Computed values

[rev-vdW-DF2] parallel bilayer of InSe in AbbA AbbA stacking, under -2% biaxial strain, stacking listed bottom to top, anions in uppercase (remark: not checked against measurements; sensitive to the choice of valence shells): sliding energy measured from the AbbA BccB registry = 80.46 meV per unit cell, interlayer separation measured between the facing planes of atoms = 3.766 Å
[LDA] bilayer of GaSe-type In2SSe (S-In-In-Se from the bottom) on InSe in AbbA CaaC stacking, stacking listed bottom to top, anions in uppercase, layers strained to a common in-plane lattice constant (remark: not checked against measurements): sliding energy measured from the AbbA BccB registry = 1.28 meV per unit cell, interlayer separation measured between the facing planes of atoms = 2.825 Å, electrostatic potential difference (vacuum above minus vacuum below) = 112.9 mV, interlayer shear mode of rigid layers = 15.0 cm^-1, rigid-layer compressional mode frequency = 25.5 cm^-1
[r2SCAN+rVV10] parallel bilayer of GaSe-type AlTe on InSe with its upper layer shifted 7/12 of the cell's long diagonal from AbbA AbbA stacking, sites lettered from the bottom, anions in capitals, strained to a common lattice, AbbA BccB is at 1/3 (remark: not checked against measurements): sliding energy measured from the AbbA BccB registry = 11.63 meV per unit cell, interlayer separation measured between the facing planes of atoms = 3.427 Å, electrostatic potential difference (vacuum above minus vacuum below) = 109.4 mV